Ti5Re3 (space group Pmm2) / PET-OMAD-S (machine-learned potential) / enthalpy of formation: -0.25 eV atom⁻¹
La2AgCu (space group P4/mmm) / r2SCAN+SOC / enthalpy of formation: -0.19 eV atom⁻¹
VSnS2Se2 (space group Pm, No. 6), freestanding sheet, 1-layer slab / DFT (r2SCAN) (remark: doubtful: it includes the strain energy of another functional's geometry) / enthalpy of formation: -0.60 eV atom⁻¹
Sc6Fe3Zn3BC2 (space group C2/m, No. 12) / DFT (PBEsol) / enthalpy of formation: -0.39 eV atom⁻¹
CsRb2ScF6 (space group Fm-3m, No. 225) / SevenNet-0 (machine-learned potential) / enthalpy of formation: -3.23 eV atom⁻¹
In2Ga4PAs5 (space group P3m1, No. 156) / DFT (PBEsol) / enthalpy of formation: -0.25 eV atom⁻¹
CsInVCl6 (space group P312, No. 149) / r2SCAN+rVV10 (remark: not the ground state) / enthalpy of formation: -1.78 eV atom⁻¹
Sc5GaTe4 (space group I4/m, No. 87) / hybrid DFT (HSE06) (remark: doubtful: it includes the strain energy of another functional's geometry) / enthalpy of formation: -1.19 eV atom⁻¹